First-principles data

Compound  Space group  System  Theory  Remark  Result
monoclinic MnSe5Zn4  Cm  In(Zn) (site 1 of 4), 1 of 12 replaced  DFT (LDA)  doubtful: the moment doesn't fit the electron count, so bands are partly filled on this k-mesh  theoretical HOMO-LUMO gap 0.000 eV
trigonal Al2Ga4N3P3  P3m1  P(Ga)^{×} (site 2 of 4), 36 atoms/cell  DFT-HSE06  -  theoretical HOMO-LUMO gap 0.134 eV; total spin moment ms of the cell 0.005 μ_B; highest spin moment of any atom 0.001 μ_B
In2S4Zn  -  2D slab  HSEsol  -  theoretical HOMO-LUMO gap 0.168 eV
trigonal MoSSe  P3m1  v(S)^{×} (site 2 of 4), 36 atoms/cell  r2SCAN+rVV10  -  theoretical HOMO-LUMO gap 0.156 eV
rhombohedral Al4As3Sb  R3m  v(Al)^{×} (site 3 of 4), 32 atoms/cell  DFT-PBE  -  theoretical HOMO-LUMO gap 0.000 eV; theoretical largest Eg near the Fermi energy 0.289 eV
hexagonal Al3C3Sc  P63/mmc  -  optB88-vdW  -  theoretical HOMO-LUMO gap 0.095 eV
orthorhombic K2NbO6Sb  Amm2  N(O) (next to 2 Nb), dopant: N, 16.7%  DFT-PBEsol  -  theoretical HOMO-LUMO gap 0.000 eV
CsCl-type GaIr  Pm-3m  Cu(Ir), 1 of 16 replaced  DFT-r2SCAN  -  theoretical HOMO-LUMO gap 0.000 eV
tetragonal AsIn2Sb  P-4m2  Al(In), 1 of 16 replaced  DFT (LDA)  -  theoretical HOMO-LUMO gap 0.000 eV
rhombohedral CdHg6Se2Te5  R3m  -  r2SCAN+D3(BJ)  -  theoretical HOMO-LUMO gap 0.000 eV
SiGe3N4O2  P1  neutral Ge vacancy (site 3 of 3), 30-atom cell  DFT-r2SCAN  doubtful  theoretical HOMO-LUMO gap 0.914 eV
InGa4P5  Cm  neutral P vacancy (site 3 of 5), 30-atom cell  DFT-PBEsol  -  theoretical HOMO-LUMO gap 0.000 eV
orthorhombic S3SeSn2  Ima2  Sn(i)^{×}, 24 atoms/cell  WC  -  theoretical HOMO-LUMO gap 0.000 eV
trigonal As5Cs3O9  P31m  v(As)^{×} (site 2 of 2), 34 atoms/cell  HSE06@PBE  -  theoretical HOMO-LUMO gap 2.105 eV; total spin moment ms of the cell 1 μ_B; highest spin moment of any atom 0.339 μ_B
willemite-II N4Si3  -  Al(Si), dopant: Al, 16.7%  PBE0  -  theoretical HOMO-LUMO gap 0.000 eV; highest spin moment of any atom 0.112 μ_B
stannite Cu2HgSiTe4  I-42m  -  AM05  -  theoretical HOMO-LUMO gap 0.085 eV
2H-MoSe2  P63/mmc  Sb substituting for Mo, 1 in 8  DFT-PBEsol  doubtful: the moment doesn't fit the electron count, so bands are partly filled on this k-mesh  theoretical HOMO-LUMO gap 0.000 eV
Ni2O4Si spinel  -  Sb(Si), 1 of 4 replaced  DFT-PBEsol  doubtful: the moment doesn't fit the electron count, so bands are partly filled on this k-mesh  theoretical HOMO-LUMO gap 0.000 eV
HfO2  P42/nmc  F substituting for O, 25% F  DFT-HSE06  -  theoretical HOMO-LUMO gap 0.049 eV
SnGeTe2  Cm  -  optB88-vdW  -  theoretical HOMO-LUMO gap 0.305 eV
monoclinic AsGaIn2Sb2  Pm  -  rSCAN  -  theoretical HOMO-LUMO gap 0.112 eV
marcasite-type RuSb2  Pnnm  ε_biaxial = -2.4%, strain plane (001)  DFT-PBE  -  theoretical HOMO-LUMO gap 0.000 eV
monoclinic Ca2MgSi2Sr  P21/c  La(Ca) (8-fold site), 1 of 8 replaced  r2SCAN+rVV10  doubtful: the moment doesn't fit the electron count, so bands are partly filled on this k-mesh  theoretical HOMO-LUMO gap 0.000 eV
monoclinic Al3Ga3N2P4  Cm  -  DFT (LDA)  -  theoretical HOMO-LUMO gap 0.000 eV